Calculated properties

When B5AlN4As2 [P3m1, no. 156] is calculated with PBEsol, the formation energy per atom is -0.29 eV per atom.
We ran PBEsol on InK2TlCl4 [P2/m, no. 10] and found that its Debye temperature from elastic wave velocities is 160.8 K.